Calculated properties

With PBEsol, we obtain for ordered Si0.25Ge0.75O2 (P1, #1) a highest Γ-point phonon frequency of the simulation cell of 1030 cm^-1 and a ΔE_mix vs. Ama2 GeO2 and Ama2 SiO2 of 7.027 meV atom⁻¹.
Calculations on Lu2ZnIn (P4/mmm, #123) with SevenNet-l3i5 (machine-learned potential) (remark: doubtful: it relaxed to a cell whose proportions differ from the given one's by over 8%) yield a highest Γ-point phonon frequency of the simulation cell of 132.1 cm^-1.
Calculations on K2Cd2SPo2 (C2/m, #12) with HSE06 yield a highest Γ-point phonon frequency of the simulation cell of 309.4 cm^-1.
With PBEsol, we obtain for Zn2TeSe (P-4m2) a highest Γ-point phonon frequency of the simulation cell of 197.4 cm^-1 and a ΔE_mix vs. F-43m ZnTe and F-43m ZnSe of 22.93 meV atom⁻¹.
Calculations on Al2In2NP3 (Cm, #8) with GFN1-xTB (tight binding) yield a highest Γ-point phonon frequency of the simulation cell of 426.4 cm^-1 and a ΔE_mix vs. Cm In4NP3 and Cm Al4NP3 of -184.1 meV atom⁻¹.
With rVV10, we obtain for cupric oxide (Pca21, #29) (same cell size and shape as SnO) (remark: doubtful) a highest Γ-point phonon frequency of the simulation cell of 553.5 cm^-1.
Calculations on TlGa3O4Cl4 (Fmm2, #42) with HSE06+D3(BJ) yield a highest Γ-point phonon frequency of the simulation cell of 738.6 cm^-1.
Calculations on Ba2SrPbTe3S (Pm) with r2SCAN yield a highest Γ-point phonon frequency of the simulation cell of 168.7 cm^-1 and a ΔE_mix vs. P2/m Ba2SrPbTe4 and P2/m Ba2SrPbS4 of 22.62 meV atom⁻¹.